Formula	System	Method	Remark	Nuclear quadrupole coupling constant C_Q of ⁶⁷Zn [MHz]
amorphous In-Zn oxide (In:Zn = 1:3)	Zn atom (bonded to 4 O; 2.50 Å from the defect) at interstitial H (charge -1; as a hydroxyl; nearest metals Zn at 2.2 Å, Zn at 2.4 Å, Zn at 2.5 Å, Zn at 2.5 Å and Zn at 2.6 Å)	HSE06 on r2SCAN geometries	such values missed their lab check; a learned potential made the glass; it may ionize in a larger cell; metals trap two of the electrons, and in HSE06 such forms are almost never as stable as charge +1; the sign means little, as η is near 1	-18.6